DFT results

Pt2Cu3 (space group R-3m), (10-11) surface, 6.9 Å film / DFT-PBE / workfunction 5.0 eV
TiO2, (100) film, about 14 Å thick, with Se for the outermost O / DFT-PBE / workfunction 5.6 eV
HfSSe, P_S defect in a sheet, dopant: P, 14.3% / PW91 / workfunction 5.5 eV
Hg2PBr (space group R3m), sheet, 2 layers / PBE+D4 (remark: doubtful) / workfunction 3.8 eV
orthorhombic Ni2SiGe (space group Pmc2_1), (0 1 0)-oriented surface, 11.3 Å thin film / DFT-PBEsol / workfunction 4.5 eV
Ru2CoNi (space group Pmmm), (110) surface, 6.3 Å film / DFT-r2SCAN (remark: doubtful) / workfunction 5.0 eV
molybdenum monocarbide, film, in (10-10) orientation,, with a thickness of about 10 Å / DFT-r2SCAN / workfunction 4.4 eV
monoclinic Pt3S2Se4 (space group C2/m), (0 1 0)-oriented surface, 7.4 Å thin film / DFT-PBE (remark: doubtful) / workfunction 5.0 eV
Nb2S5 (space group Pmmn), (010) surface, 15.1 Å film / DFT-r2SCAN / workfunction 5.5 eV
Pd (space group Fm-3m), (111) surface, 4.6 Å film / revPBE / workfunction 4.9 eV; vs experiment: work function 5.16 eV (single crystal, (111) face)
CsCl-type iron monoaluminide, (1 1 0)-oriented surface, 8.2 Å thin film / optB86b-vdW / workfunction 4.7 eV
AuAg2 (space group P-3m1), (0001) surface, 7.2 Å film / DFT-PBE / workfunction 4.6 eV